Measurements on LuVO4 (I41/amd) find a band gap of 3.8 eV (single crystal). When scheelite LuVO4 is calculated with HSE06, the calculated energy band gap is 4.18 eV.
We ran the study of doping limits (r2SCAN+rVV10, against HSE06's band edges) on rock-salt MgSe [Fm-3m, no. 225] and found that its n-type Fermi-level pinning position below the conduction band edge is -0.31 eV, its E_F − E_V at the p-type doping limit is -0.15 eV and its higher of the two doping limits, each measured into the gap from its band edge is -0.15 eV.
We ran r2SCAN+rVV10 on rhombohedral Al1 Co3 Sc2 [R-3m, no. 166] and found that its K_0 is 125 GPa.
When cubic Nb1 O1 Zr3 [Pm-3m, no. 221] is calculated with r2SCAN, the modulus of rigidity is 63 GPa and the E-modulus is 166 GPa.